We ran DFT (r2SCAN) on an O atom (neighbours Ga at 1.89 Å (which has 5 O), Ga at 1.91 Å (4 O), In at 2.20 Å (5 O); 2.2 Å from the defect) at an O vacancy holding one H (charge +1; as H on metal; the missing O was bonded to 3 Ga; nearest metals Ga at 1.9 Å, Ga at 2.1 Å, Ga at 2.4 Å, Ga at 3.4 Å and Ga at 3.6 Å) in a-In-Ga-O (cation ratio In:Ga = 1:5) (remark: such values missed their lab check; a learned potential made the glass; includes a lasting rearrangement of the glass) and found that its nuclear quadrupole coupling constant C_Q of ¹⁷O is 5.69 MHz and its ηQ is 0.49.
When an O atom (bonded to 2 Ga and 1 Zn; 3.50 Å from the defect) at interstitial H (charge +1; as a hydroxyl; nearest metals Ga at 2.3 Å, In at 2.8 Å, Ga at 3.0 Å, Zn at 3.1 Å and Ga at 3.2 Å) in amorphous In-Ga-Zn oxide (In:Ga:Zn = 1:4:1) is calculated with HSE06 on r2SCAN geometries (remark: such values missed their lab check; a learned potential made the glass; includes a lasting rearrangement of the glass), the nuclear quadrupole coupling constant C_Q of ¹⁷O is 6.46 MHz.